Calculated properties

crystal, symmetry, system, method, remark, theoretical band gap [eV]
TaPd, P4/nmm, "(100) facet, film thickness 9.8 Å", rVV10, -, 0.00
RhNi3Al4, P4/mmm, "(110) surface, 10.2 Å film", HSEsol, -, 0.00
PdAg2GaF6, P-1, -, r²SCAN, -, 0.00
YZrP₂, R-3m, "(10-10) facet, film thickness 11.0 Å", HSE, -, 0.00
VCo, Pm-3m, -, HSEsol, -, 0.00
Mn₂Pt₆Ni, Fmmm, "(001) facet, film thickness 11.6 Å", HSE, not the ground state, 0.00
SrBiO₃, R3, -, DFT-LDA, -, 1.62
MoCoP, Pnma, "(100) facet, film thickness 8.6 Å", HISS, -, 0.00